DFT results

Crystal  Symmetry  System  Theory  Remark  Result
a free-standing (010) film of 6 cation layers cut from monoclinic (P21/c) Hf0.5Zr0.5O2  -  Hf and Zr in alternate planes, with 4 H2O taken up on each face per 27 Å² cell  one-shot HSE06 on r2SCAN+rVV10 orbitals and geometries  not checked against measurements; some molecules are loosely bound and turn easily; sensitive to the arrangement of H; the k-mesh can miss a band edge  electron affinity (E_vac − bulk EC), higher-E_vac face 2.10 eV; bulk-referenced electron affinity (lower-vacuum-level side) 0.92 eV
Si₀.₅Ge₀.₅(100)-(2×1) with one Cl per dimer atom, after F substitution of 4.9 Cl per nm²  -  1.23 nm^2 surface supercell  rev-vdW-DF2//r2SCAN+rVV10  a rebuilt layer, which a real surface needn't reach; one random arrangement of the alloy; r2SCAN+rVV10 missed its lab check on level shifts  shift of the vacuum level from the unmodified surface, relative to the potential deep in the slab -0.13 eV
InN  P63mc  Se on N's site at the I2 stacking fault on (0001), charge +1  r2SCAN meta-GGA  not checked against measurements  dopant segregation energy at the site closest to the fault plane, taken from the side of the polar fault with the lower dopant energy, negative values meaning segregation is favored -0.042 eV; dopant segregation energy at the most favorable site near the fault, taken from the side of the polar fault with the lower dopant energy, negative values meaning segregation is favored -0.046 eV
beta-Si3N4  P63/m  vacancy of N next to a vacancy of Si, charge -3, on the N site with 3 Si at 1.73 Å  r2SCAN meta-GGA  the vacancy's electrons may be shared out unevenly  avg. Bader charge (2 N sites, 3.1 Å from defect center) -2.31 e; avg. Bader charge (2 Si sites, 3.3 Å from defect center) 3.07 e; avg. Bader charge (2 N sites, 3.4 Å from defect center) -2.31 e; avg. Bader charge (2 Si sites, 3.6 Å from defect center) 3.07 e; net atomic charge from Bader analysis for one N atom 3.6 Å from the center of the defect -2.31 e
two-atom system of uncharged Te and La in free space  -  lowest electronic state found, classical scattering, repulsive part of the potential, Te projectile on a stationary La target, lab-frame energy  scalar-relativistic r2SCAN  not checked against measurements  nuclear stopping cross-section Sn(E) at E = 192 eV 614 eV Å²; nuclear stopping cross-section Sn(E) at E = 576 eV 1130 eV Å²; nuclear stopping cross-section Sn(E) at E = 1919 eV 2060 eV Å²; nuclear stopping cross-section Sn(E) at E = 5756 eV 3280 eV Å²
2H-WS2 (P63/mmc) with As on 6.25% of the S sites (2.3×10²¹ cm⁻³)  -  bulk layered crystal, periodic array of neutral dopants, at the undoped r2SCAN+rVV10 lattice, no spin-orbit coupling  HSE06 on r2SCAN+rVV10 geometries  not checked against measurements  valence-band shift ΔEv relative to the undoped crystal, aligned at the host cores 0.306 eV; unfolded spectral weight of the valence band maximum 93 %; percentage contribution of arsenic to the valence band maximum (VBM) 6.3 %; change in CBM energy due to doping, with the host atom cores as reference 0.056 eV; CBM spectral weight 95 %; As contribution to the conduction band minimum 0.9 %
gaseous TaCpCl4  -  name: tetrachloro(cyclopentadienyl)tantalum  PBE0-D3(BJ)//ωB97X-D3(BJ)  not checked against measurements  vertical ionisation energy (VIE) 9.56 eV; adiabatic ionisation energy 9.06 eV; electron affinity at the fixed neutral geometry 2.02 eV; adiabatic electron affinity EA_ad 2.26 eV; anion vertical electron detachment energy (VEDE) 2.45 eV
the aqueous half-reaction [Au(H2O)4]³⁺ + 2 e⁻ ⇌ [Au(H2O)2]⁺ + 2 H2O  -  -  ωB97M-V/SMD//B3LYP-D4 with 12 explicit outer waters plus a DLPNO-CCSD(T) correction found without them  the method's mean absolute error on like measurements is 0.09 V  standard reduction potential on the SHE scale 1.51 V
reaction Ir(EtCp)(cod)* → Ir(cyclo[CCH2CH2CHCHCH2CH2CH])(EtCp)* + H* on Ir(111) precovered with 1.2 (EtCp) per nm²  -  1.61 nm² cell, cod: 1,5-cyclooctadiene  optB88-vdW//rev-vdW-DF2  the same calculation in rev-vdW-DF2 missed its lab check on clean surfaces' barriers; any barrier to entering the layer is left out  transition-state energy relative to the gas-phase reactant -0.85 eV
clean tungsten (110) surface  -  reaction Ta(NMe2)5 → Ta(NMe2)4* + NMe2* (Ta(NMe2)5 = pentakis(dimethylamido)tantalum) at a full inhibitor layer of acetylacetone (enol) (bound by Hacac → C5H7O2* + ½ H2; 2.7 per nm²), less one molecule per cell,, in-plane cell area 1.48 nm², pressure of the gas 10 Pa  transition-state theory on optB88-vdW//r2SCAN+rVV10  not checked against measurements; a product has no bond to the surface, and might desorb; with estimated vibrations  common logarithm of the rate coefficient for the reverse process (per second) at 250 °C -0.5
aqueous conversion of [ScF(H2O)5]²⁺ (octahedral, singlet) to [ScF(H2O)7]²⁺ (dodecahedral, singlet)  -  balanced with H2O(l)  LC-ωPBE-D3(BJ)/SMD//B3LYP-D4 with no outer waters  not checked against measurements  ΔG° at 25 °C 44.2 kJ mol⁻¹
wurtzite GaN with Sc on 41.7% of the cation sites, with the dopants filling whole columns along c  -  stress-free, Ga28Sc20N48 cell  DFT (PBEsol)  not checked against measurements  clamped static relative permittivity perpendicular to the c axis 11.53; static dielectric tensor component ε33 at fixed strain 14.23
MnP-type NiSi(010) with a thin melt-quenched Ru overlayer  -  layer atom density 30 per nm², sample mean (N = 2), simulation cell area 114 Å²  r2SCAN + Boltzmann transport  this method missed its lab check on pure metals; a learned potential made the layer; so thin a layer can crystallize, which makes the result depend on the cell  diffusivity of surface scattering, 1 - p (0 if perfectly specular) 0.833; resistivity increase due to surface scattering times film thickness, per surface, for thick films, averaged over the direction of current flow 18.06 μΩ cm nm; resistivity increase due to surface scattering times film thickness, per surface, for thick films carrying current along [100] 13.87 μΩ cm nm; resistivity increase due to surface scattering times film thickness, per surface, for thick films carrying current along [001] 22.24 μΩ cm nm
amorphous HfO₂ film surface with an areal OH density of 6.7/nm²  -  full inhibitor layer of pyrrole (bound by pyrrole + OH* → C4H4N* + H2O), supercell area 1.19 nm², surface density 3.3 molecules per nm²  ωB97M-V//r2SCAN+rVV10  r2SCAN+rVV10 missed its lab check on layers' densities and losses; one patch of a glass that a learned potential made; the full layer is unfavourable at 200 °C and 100 Pa  average reaction energy per molecule 0.40 eV; reaction energy for refilling the vacancy left by the most weakly bound molecule 0.46 eV
clean Si-Co-Si trilayer-terminated CoSi₂(111)  -  surface Co atom (bonded to 7 Si, and to C of the adsorbate; 0.2 Å below the adsorbate-free surface's top heavy atom) beside intact adsorbed Mo(CO)6, surface concentration Γ = 0.91 nm⁻²  r2SCAN+rVV10  at best metastable, as a reacted form is lower  shortest Co–Si bond 2.30 Å; max. Co-Si bond distance 2.67 Å; surface–adsorbate Co–C bond length 1.77 Å
antiparallel bilayer of boron phosphide on WS2 in AbA Ac stacking  -  registry given bottom first, anions in caps, strained to a shared lattice constant a  HSE06-D3(BJ) on r2SCAN+rVV10 geometries  not checked against measurements  electrostatic potential jump from the vacuum below to the vacuum above 55.2 mV
Hf₀.₅Zr₀.₅O₂, tetragonal, S.G. P42/nmc  -  lattice-matched to the polar phase's (111) plane under 0% biaxial strain, own minimum-energy orientation, cation disorder from a single Hf₁₆Zr₁₆O₆₄ SQS  DFT-LDA  the same calculation in r2SCAN+rVV10 missed its lab check  relative energy with respect to the ferroelectric Pca2_1 film 40.9 meV per formula unit
adsorbate-free Ru(0001)  -  Si atom (in H3NSi3; bonded to H and N, and to 3 Ru of the surface) of reacted trisilylamine (split into H6NSi3 (on Ru) and 3 × H (on Ru)), surface concentration Γ = 0.99 nm⁻²  PBEsol ΔSCF on r2SCAN+rVV10 geometries  its lab check passed, but had no case like this; other products may be lower  Fermi-referenced Si 2p3/2 XPS binding energy calibrated to a single measured peak 100.05 eV
gas-phase dissociative electron attachment e⁻ + Nb(O)Me2 → NbMe2⁻ + O  -  -  PBE0-D3(BJ)//ωB97X-D3(BJ)  not checked against measurements; a ground state's spin is unsure  thermodynamic energy threshold E_thr at 0 K 6.88 eV
InGaZnO₄ with an amorphous structure  -  Ga atom (bonded to 5 O; to 6 O without the defect; 2.36 Å from the defect) at an O vacancy (charge 0; the missing O was bonded to 2 In and 2 Ga; nearest metals In at 1.6 Å, Ga at 2.0 Å, Ga at 2.4 Å, In at 2.6 Å and Zn at 2.9 Å)  r2SCAN meta-GGA  not checked against measurements; a learned potential made the glass; with the core hole its sign may differ  initial-state gallium 1s core-electron binding energy minus its mean value in the film without defects 0.28 eV; change in the atom's initial-state Ga 1s binding energy on introducing the defect 0.34 eV
P on Sn's site in free-standing monolayer 1T-SnS2  -  -  dielectric-dependent range-separated hybrid r2SCAN  -  favored charge state with the Fermi energy at the gap centre 1 e; highest accessible stable charge state q 1 e; stable charge state, min. -1 e
a-Ga-Zn-O (cation ratio Ga:Zn = 2:1)  -  O atom (bonded to 2 Ga and 1 Zn; 2.45 Å from the defect) at an O vacancy holding one H (charge -1; as H on metal; the missing O was bonded to 2 Ga and 2 Zn; nearest metals Ga at 1.1 Å, Ga at 1.7 Å, Zn at 2.5 Å, Ga at 3.2 Å and Zn at 3.4 Å)  LAK on r2SCAN geometries  such values missed their lab check; a learned potential made the glass; metals trap two of the electrons, and in HSE06 such forms are almost never as stable as charge +1; includes a lasting rearrangement of the glass  nuclear quadrupole coupling constant C_Q of ¹⁷O 4.67 MHz
a-In-Ga-O (cation ratio In:Ga = 1:1)  -  In atom (bonded to 5 O at 2.03 to 2.21 Å), pristine structure from quench run 1  HSE06 on r2SCAN geometries  such values missed their lab check, which had only other elements; a learned potential made the glass  indium-115 quadrupolar coupling C_Q 276 MHz
an isolated pair of neutral B and Cs atoms  -  lowest electronic state found, relative to the separate atoms  scalar-relativistic LDA  not checked against measurements  pair interaction energy at an interatomic distance of 0.6 Å 358.4 eV; pair interaction energy at an interatomic distance of 0.7 Å 220.2 eV; pair interaction energy at an interatomic distance of 0.8 Å 143.3 eV; pair interaction energy at an interatomic distance of 0.9 Å 96.39 eV; pair interaction energy at an interatomic distance of 1 Å 65.09 eV; pair interaction energy at an interatomic distance of 1.1 Å 43.39 eV